Computed values

OH-terminated α-cristobalite SiO2(101), 4.9 single SiOH/nm², reaction O-H* + SiMe3(NMe2) + MeNH2 → O-SiMe3* + HNMe2 + MeNH2 (first ligand exchange), 1.63 nm² cell by ωB97M-V//r2SCAN+rVV10 (remark: r2SCAN+rVV10 missed its lab check on barriers; a higher saddle may lie on the way; a lower path may exist) => activation barrier (from the adsorbed state) 1.13 eV, transition-state energy (relative to the separated reactants) -0.59 eV, reverse barrier (from the adsorbed products) 0.92 eV
Si(001)-(2×1) with all other surface sites capped by H, reaction C2H2(g) → C2H2* (addition to dangling bonds; one C atom bonds to each site) at the two atoms of one dimer (bare Ge and bare Ge), 2.36 nm² cell by ωB97M-V//r2SCAN+rVV10 with a CCSD(T) cluster correction (remark: r2SCAN+rVV10 missed its lab check on barriers) => activation barrier (from the adsorbed state) 0.42 eV, transition-state energy (relative to the separated reactants) -0.03 eV, reverse barrier 2.10 eV